Simulation summary

VNiSi [Imma]
functional: hybrid DFT (HSE06)
formation energy: -0.6 eV per atom

In5N4As [I-4m2]
functional: DFT (PBEsol)
volume: 18 Å³ per atom

ZrFeRhGa [F-43m], at 3 GPa
functional: DFT (r2SCAN)
lattice constant a: 6.121 Å
density: 9.259 g/cm³
mean distance to the nearest neighbour: 2.651 Å
shortest distance from Fe to its first shell of neighbours: 2.651 Å
longest distance from Fe to its first shell of neighbours: 2.651 Å
change in volume: -1.497 %

Ti3Co2Ir3 [P-62m]
functional: DFT (PBEsol)
formation energy: -0.6 eV per atom

Ga3PSb2 [P3m1]
functional: DFT (PBEsol)
density of states within about 0.2 eV of the Fermi level: 0.049 states/eV per atom

MgK2ZnF6 [Fm-3m]
functional: PBEsol+D3(BJ)
formation energy: -3.0 eV per atom

CoFeB2 [Amm2]
functional: MACE-MPA-0 (machine-learned potential)
remark: without LO-TO splitting
highest zone-center phonon: 717 cm⁻¹

In3Sn [Pmmn]
functional: DFT (PBEsol)
formation energy: 0.0 eV per atom

Hf4Fe [I4/m], P = 6 GPa
functional: DFT (PBEsol)
lowest optical phonon at the zone centre (negative if imaginary): 48.74 cm⁻¹

SrAg2O2 [P-3m1]
functional: DFT (PBEsol)
bulk modulus: 98 GPa

BaSrAuP [F-43m]
functional: PET-MAD-S 1.6 (machine-learned potential)
longitudinal speed of sound in a polycrystal: 3.394 km/s
transverse speed of sound in a polycrystal: 1.891 km/s
elastic Debye temperature: 205.3 K

TiNi5Al4 [P4/mmm]
functional: MACE-MPA-0 (machine-learned potential)
volume: 12 Å³ per atom